First-principles data

Task: estimate the r²SCAN+U and HSE06 result for ZnFeO(PO4) (space group Cc).
Answer: C46 -12.8 GPa

Q: What does r²SCAN+U give for nickel sulphate (space group Cmcm) (evaluated at temperature T = 300 K)?
A: The median mean free path of heat-carrying phonons is 27 nm, the median heat-carrier speed is 3.5 km s⁻¹ and the κ-weighted median phonon relaxation time is 7.7 ps.

Task: estimate the DFT-r2SCAN result for MnCr2Se2S2 (space group F-43m) (at 300 K).
Answer: median mean free path of heat-carrying phonons 160 nm, median heat-carrier speed 2.6 km s⁻¹ and κ-weighted median phonon relaxation time 44 ps

Task: estimate the DFT-r2SCAN result for NiAs-type TiAs (space group P63/mmc).
Answer: pressure coefficient of the highest-frequency mode 4.0 cm-1/GPa, mode Grüneisen parameter γ of the highest optical phonon 1.80, lowest mode Grüneisen parameter γi, excluding modes below 50 cm-1 1.35 and volumetric elastic modulus 123 GPa

Task: estimate the DFT-r2SCAN result for Hf3Ni4Sb2As2 (space group I-42m) (evaluated at temperature T = 300 K).
Answer: frequency at 50% cumulative lattice thermal conductivity for 100 nm grains 64 cm⁻¹ and frequency at 90% cumulative lattice thermal conductivity for 100 nm grains 133 cm⁻¹

Task: estimate the HSE06+SOC result for CB electrons in Sr3Al2Ge4 (space group C2/m).
Answer: (PF/τ)_max (300 K) 12 ×10¹⁰ W/(m K² s), (PF/τ)_max (600 K) 35 ×10¹⁰ W/(m K² s) and (PF/τ)_max (900 K) 58 ×10¹⁰ W/(m K² s)

Task: estimate the DFT-PBEsol result for MnCu7 (space group Fm-3m).
Answer: a-axis resistivity at 300 K 8.6 μΩ cm and electrical resistivity along the c axis at 300 K 8.3 μΩ cm

Task: estimate the r²SCAN and PBEsol+U result for barium monoferrite (BaFe2S4) (space group I4/m) (remark: has imaginary modes).
Answer: optical permittivity ε_opt 8.38, refractive index 2.90, refractive index anisotropy (Δn) 0.627, sub-bandgap reflectance 0.237, electronic dipole polarizability 27.3 Å³ per formula unit and max. polar LO freq. 398 cm⁻¹

Task: estimate the r²SCAN+SOC result for Cu2CdSiTe2S2 (space group Fmm2) (remark: The undoped crystal's own electrons and holes change the coefficient by 10 μV/K or more up to 10¹⁸ per cm³ at 600 K and up to 10¹⁹ at 900 K, and the second set's often at heavier doping and lower temperature too. Those values, of which some even have their sign reversed, hang on the gap, and on giving electrons and holes the same relaxation time. r2SCAN usually makes a gap too narrow. HSE06 gives these bands a gap of 1.14 eV).
Answer: Seebeck coefficient S of the undoped material at 600 K -258 μV K⁻¹ and Seebeck coefficient S of the undoped material at 900 K -189 μV K⁻¹

Q: What does DFT-r2SCAN give for Ti2Nb2C3 (space group C2/m)?
A: The volume is 12 Å³/atom.

Q: What does r²SCAN+U give for Al4Cr2O9 (space group P-3c1) (evaluated at temperature T = 300 K)?
A: The frequency at 50% cumulative lattice thermal conductivity for 100 nm grains is 163 cm⁻¹ and the frequency at 90% cumulative lattice thermal conductivity for 100 nm grains is 352 cm⁻¹.

Task: estimate the DFT-r2SCAN result for TaFe2 (space group P63/mmc).
Answer: vibrational Helmholtz energy A_vib at 50 K 36 meV/atom, vibrational Helmholtz energy A_vib at 100 K 33 meV/atom, vibrational Helmholtz energy A_vib at 200 K 17 meV/atom, vibrational Helmholtz energy A_vib at 298 K -9 meV/atom, vibrational Helmholtz energy A_vib at 600 K -131 meV/atom and vibrational Helmholtz energy A_vib at 1000 K -353 meV/atom

Q: What does r²SCAN+SOC give for electrons in Y2Cu2O2TeSe (space group P4mm)?
A: The Seebeck coefficient at 600 K and a carrier concentration of 1e+18 cm⁻³ is -480 μV K⁻¹, the Seebeck coefficient at 600 K and a carrier concentration of 1e+19 cm⁻³ is -289 μV K⁻¹, the Seebeck coefficient at 600 K and a carrier concentration of 1e+20 cm⁻³ is -154 μV K⁻¹ and the Seebeck coefficient at 600 K and a carrier concentration of 1e+21 cm⁻³ is -118 μV K⁻¹.

Q: What does DFT-r2SCAN give for dipotassium yttrium pentafluoride (space group Pnma)?
A: The average self-force constant of K is 49 N/m, the average self-force constant of Y is 289 N/m and the average self-force constant of F is 84 N/m.

Task: estimate the HSE06+SOC result for CB electrons in monazite-type calcium sulphate.
Answer: (PF/τ)_max (300 K) 3.2 ×10¹⁰ W/(m K² s), (PF/τ)_max (600 K) 10 ×10¹⁰ W/(m K² s) and (PF/τ)_max (900 K) 18 ×10¹⁰ W/(m K² s)

Q: What does DFT-r2SCAN give for ScAlCO (space group P63mc) (remark: signs depend on the cell's orientation)?
A: The Pockels tensor component r33 is 7.05 pm/V, the Pockels tensor component r51 is -2.16 pm/V and the Pockels tensor component r13 is -0.63 pm/V.

Q: What does r²SCAN+U give for MnV2TeO7 (space group P-1)?
A: The centroid of the Mn-projected phonon DOS is 193 cm⁻¹, the centroid of the V-projected phonon DOS is 352 cm⁻¹, the centroid of the Te-projected phonon DOS is 179 cm⁻¹ and the centroid of the O-projected phonon DOS is 438 cm⁻¹.

Q: What does DFT-r2SCAN give for La2CuP2O (space group C2/m) (remark: without LO-TO splitting)?
A: The highest optical phonon frequency at Γ is 443 cm⁻¹.

Task: estimate the HSE06+SOC result for CB electrons in barium boride (space group Pm-3m).
Answer: (PF/τ)_max (300 K) 6.9 ×10¹⁰ W/(m K² s), (PF/τ)_max (600 K) 19 ×10¹⁰ W/(m K² s) and (PF/τ)_max (900 K) 34 ×10¹⁰ W/(m K² s)

Q: What does DFT-r2SCAN give for SrYAgS3 (space group P21/m) (remark: without LO-TO splitting)?
A: The highest optical phonon frequency at Γ is 293 cm⁻¹.

Task: estimate the r²SCAN+U result for Fe12O13 (space group P1).
Answer: nearest-neighbour Fe–O distance 1.97 Å

Task: estimate the r²SCAN+rVV10 result for cotunnite-type PbBr2 (space group Pnma).
Answer: cV(298 K) 0.201 J/g·K

Q: What does HSE06+SOC give for CB electrons in cubic double perovskite barium zinc tungstate?
A: The (PF/τ)_max (300 K) is 17 ×10¹⁰ W/(m K² s), the (PF/τ)_max (600 K) is 34 ×10¹⁰ W/(m K² s) and the (PF/τ)_max (900 K) is 38 ×10¹⁰ W/(m K² s).

Q: What does DFT-r2SCAN give for Sr2Al2GeO7 (space group P21)?
A: The high-frequency edge of the phonon DOS is 903 cm⁻¹, the highest long-wavelength LO phonon frequency ωLO is 903 cm⁻¹, the average phonon frequency is 397 cm⁻¹, the Debye temperature from the mean lattice vibrational frequency is 762 K, the largest gap in the phonon spectrum is 65 cm⁻¹ and the ZPE is 73.9 meV/atom.

Q: What does DFT-r2SCAN give for cristobalite-type boron orthophosphate (space group I-4)?
A: The hole effective mass in the Fröhlich model is 4.4 m_e and the electron Fröhlich mass is 0.57 m_e.

Q: What does r²SCAN+SOC give for CB electrons in Ga4SnO7 (space group Pmn21)?
A: The Seebeck coefficient at 600 K and a carrier concentration of 1e+18 cm⁻³ is -557 μV K⁻¹, the Seebeck coefficient at 600 K and a carrier concentration of 1e+19 cm⁻³ is -360 μV K⁻¹, the Seebeck coefficient at 600 K and a carrier concentration of 1e+20 cm⁻³ is -175 μV K⁻¹ and the Seebeck coefficient at 600 K and a carrier concentration of 1e+21 cm⁻³ is -57 μV K⁻¹.

Q: What does r²SCAN+SOC give for luzonite-type InGa3As4 (remark: The undoped crystal's own electrons and holes change the coefficient by 10 μV/K or more up to 10¹⁸ per cm³ at 600 K and up to 10¹⁹ at 900 K, and the second set's often at heavier doping and lower temperature too. Those values hang on the gap, and on giving electrons and holes the same relaxation time. r2SCAN usually makes a gap too narrow. HSE06 gives these bands a gap of 0.89 eV)?
A: The undoped conductivity σ divided by scattering time τ at 300 K is 4e-05 ×10¹⁸ per Ω m s, the undoped conductivity σ divided by scattering time τ at 600 K is 0.019 ×10¹⁸ per Ω m s and the undoped conductivity σ divided by scattering time τ at 900 K is 0.18 ×10¹⁸ per Ω m s.

Q: What does r²SCAN+SOC give for InGaAlSb3 (space group Imm2) (remark: The undoped crystal's own electrons and holes change the coefficient by 10 μV/K or more up to 10¹⁸ per cm³ at 600 K and up to 10¹⁹ at 900 K, and the second set's often at heavier doping and lower temperature too. Those values, of which some even have their sign reversed, hang on the gap, and on giving electrons and holes the same relaxation time. r2SCAN usually makes a gap too narrow. HSE06 gives these bands a gap of 0.72 eV)?
A: The intrinsic electrical conductivity in the c direction divided by the relaxation time at 300 K is 9.1e-05 ×10¹⁸ per Ω m s, the intrinsic electrical conductivity in the c direction divided by the relaxation time at 600 K is 0.021 ×10¹⁸ per Ω m s and the intrinsic electrical conductivity in the c direction divided by the relaxation time at 900 K is 0.20 ×10¹⁸ per Ω m s.

Task: estimate the DFT-r2SCAN result for ferroelectric RDP (RDP) (evaluated at temperature T = 300 K).
Answer: lattice thermal conductivity 1.7 W/(m K), lattice thermal conductivity κl in the absence of isotopic disorder 1.7 W/(m K), κL at 100 nm grain size 1.5 W/(m K), lattice contribution to the thermal diffusivity 0.98 mm²/s, ρc_v 1.72 MJ/(m³ K) and specific-heat-weighted anharmonic phonon linewidth in percent of frequency 4.4

Q: What does r²SCAN+SOC give for free holes in Nb2Co2GaBi (space group I-42d) (remark: The undoped crystal's own electrons and holes change the coefficient by 10 μV/K or more up to 10¹⁹ per cm³ at 900 K, and the second set's often at heavier doping and lower temperature too. Those values hang on the gap, and on giving electrons and holes the same relaxation time. HSE06 gives these bands a gap of 1.25 eV)?
A: The Seebeck coefficient at 300 K and a carrier concentration of 1e+18 cm⁻³ is 590 μV K⁻¹, the Seebeck coefficient at 300 K and a carrier concentration of 1e+19 cm⁻³ is 399 μV K⁻¹, the Seebeck coefficient at 300 K and a carrier concentration of 1e+20 cm⁻³ is 250 μV K⁻¹ and the Seebeck coefficient at 300 K and a carrier concentration of 1e+21 cm⁻³ is 139 μV K⁻¹.

Task: estimate the r²SCAN+SOC result for CB electrons in gallium orthotantalate (space group I41md).
Answer: (PF/τ)_max (300 K) 4.8 ×10¹⁰ W/(m K² s), (PF/τ)_max (600 K) 13 ×10¹⁰ W/(m K² s) and (PF/τ)_max (900 K) 23 ×10¹⁰ W/(m K² s)

Q: What does DFT-r2SCAN give for YBi(PO4)2 (space group I-4m2) (at 300 K)?
A: The lattice thermal conductivity is 7.1 W/(m K), the lattice thermal conductivity κl in the absence of isotopic disorder is 7.1 W/(m K), the κL at 100 nm grain size is 4.8 W/(m K), the lattice contribution to the thermal diffusivity is 3.2 mm²/s, the ρc_v is 2.24 MJ/(m³ K) and the specific-heat-weighted anharmonic phonon linewidth in percent of frequency is 1.4.